Simulation summary

Interstitial Fe in B-Nb2O5 (C2/c) was studied in r2SCAN meta-GGA (remark: this charge state isn't settled), where its QTAIM charge of the Fe atom with the defect in the +4 charge state equals 1.83 e.